First-principles data

Calculations on MoWO6 (P-1) with DFT-PBEsol yield a Hill-averaged shear modulus GH of 38.30 GPa, a Young's modulus (Voigt–Reuss–Hill average) of 86.85 GPa, a frequency of the highest optical mode at Γ in the computed cell of 1034 1/cm, an alloy formation enthalpy from the P21/c parent compounds WO3 and MoO3 of 5.767 meV/atom, a ν_VRH of 0.134 and a longitudinal acoustic velocity (polycrystalline average) of 3.955 km/s.
Calculations on tetragonal PtPdCu6 (P4/mmm, no. 123) with MACE-MPA-0 (machine-learned potential) (remark: without LO-TO splitting) yield a top zone-centre optical mode of 221 1/cm.
With DFT (r2SCAN), we obtain for orthorhombic HfNbNi (Ima2, no. 46) a formation energy per atom of -0.25 eV/atom.
Calculations on orthorhombic Zn2HgTe3 (I212121, no. 24) with DFT (r2SCAN) yield a cell volume per atom of 27.7 Å³ per atom.